DFT results

CoNiPd [P3m1] by DFT-PBE → formation energy per atom 0.07 eV per atom
tetragonal ordered InP0.5As0.5 [P-4m2, tetragonal] by PBEsol+D3(BJ) → Voigt–Reuss–Hill shear modulus 29.18 GPa, E_Hill 75.98 GPa, elastic modulus C11 110.2 GPa, elastic modulus C12 30.64 GPa, elastic modulus C13 51.11 GPa, elastic modulus C33 88.31 GPa
Li2Ag3Au3 [P-3m1], 2 + 2 superlattice by PET-MAD-S 1.6 (machine-learned potential) → Voigt–Reuss–Hill shear modulus 22.25 GPa, E_Hill 61.34 GPa, Voigt-Reuss-Hill Poisson ratio ν_VRH 0.379, isotropic aggregate VP 3.128 km/s, shear sound speed (polycrystalline) 1.382 km/s, θD from the mean sound velocity 182.3 K
orthorhombic Cd3STeSe [Pmm2, orthorhombic], superlattice, 2/2 stacking by RPBE → calculated band gap 0.78 eV
monoclinic ordered Zr0.5Ti0.5Cl4 [P2, monoclinic], superlattice, 1/1 stacking by PBE+D3(BJ) → formation energy per atom -1.81 eV per atom
HfSe2 (hafnium(IV) selenide), 2D form, bilayer, 0° twist, Se atop Hf by PBE+D3(BJ) → electron affinity (EA) 5.09 eV
TaS2 (tantalum(IV) sulfide), 2D form by DFT-PBEsol → N(E) within ~0.2 eV of EF 0.742 states/eV per atom
orthorhombic NiC (nickel monocarbide) [Cmcm, orthorhombic] by DFT-PBEsol → mass density 7.375 g/cm^3, average nearest-neighbor distance ⟨dNN⟩ 1.694 angstrom, lattice constant a 3.661 angstrom, b-axis lattice constant 6.918 angstrom, c 2.514 angstrom, average distance d_avg from C to the 2 nearest atoms 1.473 angstrom
B2S2Te, 2D form, bilayer, 0° twist, S atop S by DFT (LDA) → work function φ 3.80 eV
monoclinic LuScPBi [P2/m, monoclinic], superlattice, 1/1 stacking by DFT-PBEsol → average distance d_avg from Lu to the 6 nearest atoms 2.855 angstrom, average distance d_avg from Sc to the 6 nearest atoms 2.856 angstrom
orthorhombic CsSnIClBr [Pmm2, orthorhombic], superlattice, 2/2 stacking by DFT-r2SCAN → direction-averaged hole mass mh (harmonic mean) 0.107 m0
tetragonal CdAlGaS4 [I-4, tetragonal], superlattice, 1/1 stacking by DFT-PBEsol (remark: doubtful: it includes the strain energy of another functional's geometry) → formation energy per atom -0.86 eV per atom